First-principles data

At the HSE06 (relaxed in HSE06) level, amorphous InGaZnO4 with one O atom replaced by Cl (at an O site originally bonded to Ga at 1.83 Å, In at 2.11 Å, In at 2.18 Å, In at 2.27 Å) (remark: a learned potential made the glass; not checked against measurements; one site in one model; the ion has left its site, so it's more like an interstitial near a neutral vacancy; includes a lasting rearrangement of the glass; a lower form of another sort isn't counted) shows a transition level (+/-) below Ec of 0.29 eV.